* H₂SeO₃ (P1), at 4 gigapascals: PBE0@PBE calculated E_gap 6.50 eV
* InGaO₃ (R32): DFT-LDA calculated E_gap 1.65 eV [experiment: InGaO3 (β-Ga2O3 type, C2/m): band gap 3.3 eV (approximate)]
* Sn2Ge2SSe2Te (Pm), at 3 GPa: DFT-LDA calculated E_gap 0.20 eV
* Ge₃Si (P6₃mc), sheared by +3% between the [0001] and [11̄00] axes: PBE0 calculated E_gap 1.38 eV
* ZnPb₃ (P6₃/mmc): PBEsol+D3(BJ) calculated E_gap 0.00 eV
* Li2FeO3 (C2/m), +1% biaxial strain in the (001) plane: DFT (PBEsol) calculated E_gap 0.00 eV
* VWC₂ (Pmm2), -4.5% biaxial strain parallel to (001), zero out-of-plane strain: DFT (PBEsol) calculated E_gap 0.00 eV
* wurtzite cadmium sulfide (P6₃mc): HSE06@PBE calculated E_gap 2.04 eV [experiment: band gap 2.4 eV (bulk)]
* In₂GaAlS₆ (R3), ordered, space group R3, 88% unlike pairs: r2SCAN meta-GGA calculated E_gap 1.35 eV
* Ca₂Mg₄SbBi₃ (P3m1), in the Ca₂Mg₄AsBi₃ lattice: HSE06 hybrid DFT calculated E_gap 1.23 eV
* Li2RbBiI6 (Fm-3m): PBE0 calculated E_gap 3.83 eV
* rock-salt PbTe (Fm-3m), -1.2% uniaxial strain along [001]: PBE+SOC (remark: doubtful: the gap is so narrow that the bands may be crossed or inverted) calculated E_gap 0.14 eV [experiment: unstrained PbTe (Fm-3m): band gap 0.3 eV (approximate)]
* HfZr₃N₄ (P4/mmm): DFT (PBE) calculated E_gap 0.00 eV
* KLiNb2O6 (R32): HSE06@PBE calculated E_gap 3.82 eV
* CsGeI₂Br (P4/mmm): HSE06@PBE calculated E_gap 1.05 eV
* B3 aluminum arsenide: HSE06@PBE calculated E_gap 2.08 eV [experiment: band gap 2.16 eV (298 K)]